Calculated properties

| Compound | Space group | Theory | DOS(E_F) [per eV per atom] |
|---|---|---|---|
| Ti8Ni3Ag | P4/mmm, #123 | DFT (r2SCAN) | 0.62 |
| Ca2Au7Ge | P-4m2 | DFT (r2SCAN) | 0.31 |
| Ba2PtS3 | Immm, #71 | r2SCAN+rVV10 | 0.36 |
| BaRuAgP | P4/nmm | DFT (r2SCAN) | 0.46 |
| HfZr2Mn9 | P3m1, #156 | DFT (r2SCAN) | 0.71 |
| La6IrPd3 | P2_1/c, #14 | DFT (r2SCAN) | 0.85 |
| VMnRh4Ga2 | P4/mmm | DFT (r2SCAN) | 0.36 |
| Hf2Mo3Al4 | Fmmm, #69 | DFT (r2SCAN) | 0.55 |
| Ca13In14 | C2/m, #12 | DFT (r2SCAN) | 0.46 |
| SrLaI4 | C2/c | r2SCAN+rVV10 | 0.003 |
| CaZrTiIr2 | I-4m2, #119 | DFT (r2SCAN) | 0.76 |
| CaAgGa3 | Cmcm | DFT (r2SCAN) | 0.32 |
| BaCuAl2 | R-3m, #166 | DFT (r2SCAN) | 0.47 |
| LaSbTe | Pnma, #62 | r2SCAN+rVV10 | 0.055 |
| MgAgGa2 | P4/mmm, #123 | DFT (r2SCAN) | 0.31 |
| Cu4Zn4Ga | I4/mmm, #139 | DFT (r2SCAN) | 0.23 |